Simulation summary

Task: estimate the DFT (r2SCAN) result for the Ca3Pt7Al2 (0001) surface [R-3m, rhombohedral] (a half-occupied layer of Pt termination above Ca).
Answer: tensile surface stress τ averaged over in-plane directions 1.7 N/m

Task: estimate the r2SCAN+U result for a neutral vacancy on the H sublattice in ferric phosphite [P6_3/m, hexagonal] (H-rich).
Answer: formation enthalpy 0.82 eV

Task: estimate the DFT (r2SCAN) result for the SrZn2Ge2 (1 0 1) surface [I4/mmm, tetragonal] (a half-occupied layer of Sr termination above Zn).
Answer: Δz of surface Sr (positive away from the slab center) -0.27 angstrom

Task: estimate the hybrid DFT (HSE06) result for Si on Al's site next to Ti on Al's site in alpha-Al2O3 [R-3c] (remark: another spin is within 0.1 eV).
Answer: magnetic moment (q = -3) 3 Bohr magnetons

Task: estimate the DFT (r2SCAN) result for a neutral vacancy on the Zn sublattice in Zr3ZnN [Cmcm, orthorhombic] (Zn-rich).
Answer: formation energy before geometry optimization 2.20 eV and change in total magnetic moment 0.0 Bohr magnetons

Q: What does hybrid DFT (HSE06) give for a vacancy on the Ga sublattice in AgZnGaS3 [Cm, monoclinic]?
A: The (2-/3-) triple acceptor level above the valence band is 1.55 eV and the (2-/3-) triple acceptor level below the conduction band is 0.39 eV.

Task: estimate the r2SCAN+U result for the (010) surface of TaVO4 [C2/m] (ending in TaVO4 over TaVO4).
Answer: Δz of surface V (positive away from the slab center) 0.02 angstrom and Δz of surface Ta (positive away from the slab center) -0.08 angstrom

Task: estimate the r2SCAN with HSE06 band edges result for a vacancy on the F sublattice in elpasolite Cs2NaScF6 [Fm-3m, cubic] (in the growth that favours it most).
Answer: defect formation enthalpy with the Fermi energy at midgap -1.25 eV

Q: What does DFT (r2SCAN) give for a self-trapped hole polaron in antiperovskite Ca3SnO [Pm-3m, cubic] (remark: no self-trapped carrier was found)?
A: The stabilisation energy of the self-trapped state is 0.00 eV.

Q: What does hybrid DFT (HSE06) give for Ag on Zn's site next to Na on Zn's site in zinc-blende ZnS [F-43m] (remark: the host may rearrange around Ag_Zn–Na_Zn(+1))?
A: The (+/0) donor level above the valence band is 0.05 eV and the (+/0) donor level below the conduction band is 3.32 eV.

Task: estimate the DFT (r2SCAN) result for the (10-10) surface of HfMoP [P-62m] (ending in Hf over P).
Answer: tensile surface stress τ averaged over in-plane directions 1.7 N/m

Task: estimate the r2SCAN+rVV10 with HSE06 band edges result for a vacancy on the Zn sublattice in ordered Mg0.8Zn0.2Se [R3m, rhombohedral] (remark: further charges may be stable).
Answer: ZPL energy for electron capture by the -1 charge state 1.21 eV, structural relaxation energy after a defect of charge -1 captures an electron 0.51 eV, mean phonon energy Eph for capture of an electron by the -1 charge state 25 meV, Huang–Rhys factor S (lower bound, electron capture, q = -1) 20.4, classical ΔEb for nonradiative electron capture at charge -1 0.23 eV and PL peak position for radiative electron capture by the -1 charge state 0.69 eV

Q: What does DFT (r2SCAN) give for the Be-Al pair (Be_{C}–Al_{C}) in carbon [Fd-3m, cubic]?
A: The (+/0) donor level above the valence band is 0.19 eV and the (0/-) acceptor level above the valence band is 0.92 eV.

Task: estimate the DFT (r2SCAN) result for the BaLaRh4 (1 1 0) surface [F-43m, cubic] (a half-occupied layer of Rh termination above BaLaRh2).
Answer: E_vac − EF 3.02 eV

Task: estimate the DFT (r2SCAN) result for the (001) surface of ErCo2B2 [I4/mmm] (ending in B over 2 Co).
Answer: E_vac − EF 5.46 eV

Q: What does r2SCAN+rVV10 with HSE06 band edges give for Se-site N in SrCa2Se3 [P-3m1, trigonal] (site 2d at 1/3 2/3 0.82, in the growth that favours it most)?
A: The E_form at the VBM (q = +3) is 1.85 eV, the E_form at the VBM (q = +2) is 1.42 eV, the E_form at the VBM (q = +1) is 1.90 eV, the E_form at the VBM (q = 0) is 2.17 eV and the E_form at the VBM (q = -1) is 3.21 eV.

Q: What does r2SCAN+U give for the chromium(III) sulphate (0001) surface [R-3, rhombohedral] (CrO3 termination above 3 O)?
A: The surface energy per unit area is 0.74 J/m^2.

Q: What does DFT (r2SCAN) give for a neutral vacancy on the Tb sublattice in α-terbium sesquisulfide (site 4c at 0.01 0.25 0.19, Tb-rich)?
A: The formation enthalpy is 8.22 eV.

Q: What does hybrid DFT (HSE06) give for the TiSn2O6 (1 0 0) surface [P4_2/mnm, tetragonal] (3 O termination above TiSn2, from the bulk band edges)?
A: The E_vac − E_VBM is 8.92 eV.

Q: What does r2SCAN+rVV10 give for the C5H16Cl2MgO9P2 (1 -1 0) surface [P-1, triclinic] (H (out of H2O3) termination above 2 H (out of H3Cl), H (out of HO), C (out of CHP2O), H (out of H2O), C (out of CH), 2 H (out of H2O2), C (out of CH), H (out of 3 H), CO, 2 H (out of 3 H), H (out of CH), 2 O (out of H2O2), H (out of CH), HO (out of H2O), HP2O (out of CHP2O), HOCl (out of H4OCl), HO3 (out of H2O3) and CCl)?
A: The E − E_VBM of occupied surface states is 0.15 eV and the tensile surface stress τ averaged over in-plane directions is 0.2 N/m.

Task: estimate the hybrid DFT (HSE06) result for the Ag2PdF4 (1 0 1) surface [I4/mmm, tetragonal] (AgF2 termination above Pd, from the bulk band edges).
Answer: electron affinity (EA) 4.15 eV

Task: estimate the r2SCAN+rVV10 with HSE06 band edges result for Si-site N in Sr2GaSiP [P2_1/m, monoclinic] (in the growth that favours it most).
Answer: E_form at the VBM (q = +1) 3.01 eV, E_form at the VBM (q = 0) 3.30 eV and E_form at the VBM (q = -1) 3.60 eV

Q: What does r2SCAN with HSE06 band edges give for Si-site B in CaAl2SiO6 [Cc, monoclinic]?
A: The ZPL energy for electron capture by the 0 charge state is 5.40 eV, the structural relaxation energy after a defect of charge 0 captures an electron is 1.18 eV, the mean phonon energy Eph for capture of an electron by the 0 charge state is 80 meV, the Huang–Rhys factor S (lower bound, electron capture, q = 0) is 14.7, the classical ΔEb for nonradiative electron capture at charge 0 is 3.77 eV and the PL peak position for radiative electron capture by the 0 charge state is 4.22 eV.

Task: estimate the r2SCAN+rVV10 result for the PbSnTe2 (1 0 0) surface [P4/mmm, tetragonal] (a half-occupied layer of PbTe termination above SnTe, from the bulk band edges).
Answer: E_vac − E_VBM 3.84 eV